DFT results

When cubic manganese aluminum (MnAl) (Pm-3m) is calculated with PBEsol+DMFT, the largest lasting moment of a d shell in the paramagnet is 1.961 μB, the largest instantaneous moment of a d shell is 2.568 μB and the mass enhancement of the quasiparticles is 4.283. We ran r2SCAN+SOC on the (1 0 0) tetragonal LaIr<sub>2</sub>In<sub>2</sub> surface (I4/mmm) (t<sub>film</sub> = 4.3 Å) and found that its density of states within about 0.2 eV of the Fermi level is 0.552 states/eV per atom. We ran HSE06+D3 on a two-dimensional (2D) nanosheet of orthorhombic MoSSe (Pnnm) (3-layer stack) and found that its cleavage energy is 0.36 J/m2. We ran MGGAC on a neutral Br vacancy (site 2 of 2) in Tl2PdClBr3 (Amm2) (28-atom cell) and found that its net spin moment of the cell is 0.997 μB and its largest spin moment on one atom is 0.784 μB. When the (0 1 0) orthorhombic Ti<sub>3</sub>MoCo<sub>2</sub>Si<sub>3</sub> surface (Amm2) (t<sub>film</sub> = 21.5 Å) is calculated with optPBE-vdW, the work function is 4.23 eV. We ran GGA-PBEsol on the (1 0 0) tetragonal YVGe surface (P4/nmm) (t<sub>film</sub> = 7.7 Å) and found that its density of states within about 0.2 eV of the Fermi level is 0.841 states/eV per atom and its largest spin moment on one atom is 0.000 μB. When tetragonal GdPtSi (I4<sub>1</sub>md) is calculated with HSE, the magnetic moment is 2.44 μB/atom. When a neutral zirconium vacancy defect in tetragonal Li<sub>2</sub>CaZrAs<sub>4</sub> (P4mm) (32-atom cell, chemical potentials of the pure elements) is calculated with GGA-PBEsol, the formation energy is 5.09 eV. When the (11-20) rhombohedral Sc<sub>4</sub>NiCu<sub>2</sub>Ga surface (R-3m) (t<sub>film</sub> = 11.4 Å) is calculated with DFT-LDA, the calculated band gap is 0.00 eV. We ran r2SCAN+rVV10 on the (110) surface of Sc3PdNi2 (P4/mmm) (8.9 Å film) and found that its work function is 3.64 eV. We ran r2SCAN+SOC on a neutral calcium vacancy defect (site 1 of 2) in tetragonal Ca<sub>8</sub>Pt<sub>5</sub>Au (I-4) (28-atom cell, chemical potentials of the pure elements) (remark: doubtful: it includes the strain energy of another functional's geometry) and found that its formation energy is 1.52 eV. We ran r2SCAN+rVV10 on an iron-on-palladium substitution in monoclinic Ta<sub>2</sub>PdS<sub>6</sub> (C2/m) (1 in every 5 substituted) and found that its substitution energy is 0.47 eV. We ran r²SCAN on a neutral copper vacancy defect (4-fold site) in tetragonal La<sub>2</sub>Cu<sub>3</sub>Ga<sub>4</sub>Al (P-4m2) (30-atom simulation cell) and found that its density of states within about 0.4 eV of the Fermi level is 0.446 states/eV per atom. When MgCu2-type YbFe<sub>2</sub> is calculated with GGA-PBEsol, the spin polarisation near the Fermi level is -32.32 % and the largest spin moment on one atom is 1.546 μB. When neutral cadmium on the zinc site in monoclinic Rb<sub>2</sub>CdZn<sub>2</sub>S<sub>4</sub> (C2/m) (36-atom simulation cell) is calculated with HSE, the calculated widest gap near the Fermi level is 2.873 eV and the calculated gap between filled and empty levels is 2.873 eV. When a neutral Te-on-Cd antisite (next to 4 S) in Cd3ZnS2Te2 (Pmm2) (32-atom cell, from the pure elements) is calculated with PET-OMat-S (machine-learned potential), the formation energy is 3.06 eV. When trigonal V<sub>4</sub>CP<sub>2</sub>N (P-3m1) is calculated with PBEsol+DMFT, the largest lasting moment of a d shell in the paramagnet is 0.235 μB and the largest instantaneous moment of a d shell is 1.821 μB. We ran WC on the (001) surface of TaNi (P4/nmm) (5.8 Å film) and found that its density of states within about 0.2 eV of the Fermi level is 1.712 states/eV per atom. We ran r2SCAN+D3(BJ)-ATM on the (010) surface of Sc2InAl2N5 (Imm2) (6.6 Å film) and found that its electron affinity is 2.28 eV. When monoclinic Sn<sub>3</sub>Ge<sub>7</sub>Si<sub>2</sub> (Cm) is calculated with r2SCAN+rVV10, the density of states within about 0.4 eV of the Fermi level is 0.035 states/eV per atom. We ran r²SCAN on the (010) surface of Ag2HgGeSSe3 (Cm) (12.4 Å film) and found that its ionization potential is 6.04 eV. When the (0 0 1) tetragonal ScMnGe surface (I4/mmm) (t<sub>film</sub> = 6.7 Å) is calculated with GGA-PBEsol, the magnetic moment is 0.52 μB/atom. When a neutral platinum vacancy defect (site 3 of 3) in tetragonal Ca<sub>2</sub>Pt<sub>4</sub>AgGa<sub>3</sub> (P-4m2) (40-atom cell, chemical potentials of the pure elements) is calculated with r2SCAN+SOC (remark: doubtful: it includes the strain energy of another functional's geometry), the formation energy is 1.11 eV. We ran r²SCAN on the (1 1 0) tetragonal Sc<sub>3</sub>RhNi<sub>2</sub> surface (P4/mmm) (t<sub>film</sub> = 8.9 Å) and found that its density of states within about 0.2 eV of the Fermi level is 0.569 states/eV per atom.